{"formula": "carbon", "sg": "Fd3̄m, no. 227", "case": "Be_C–Mg_C pair, charge 0, spin 1, about C3v symmetry, nucleus: C with 4 C at 1.49 to 1.55 Å, 1.49 Å from the atom with the most spin, mean of 3 alike", "xc": "r2SCAN on HSE06 geometries", "spin density integrated over the atom's Voronoi cell [electrons]": -0.004}
{"formula": "hafnium zirconate", "sg": "Pc, no. 7", "case": "Cr_Hf center, polar orthorhombic phase, Hf and Zr in alternate (001) planes, charge -2, spin 2, about C1 symmetry, nucleus: Cr with 5 O at 2.05 to 2.28 Å, part of the defect and with the most spin", "xc": "HSE06 hybrid DFT", "spin density integrated over the atom's Voronoi cell [electrons]": 3.725, "integrated s spin density inside the atomic PAW sphere [electrons]": 0.051, "N_p↑ − N_p↓ in the atom's PAW sphere [electrons]": 0.021, "N_d↑ − N_d↓ in the atom's PAW sphere [electrons]": 3.618}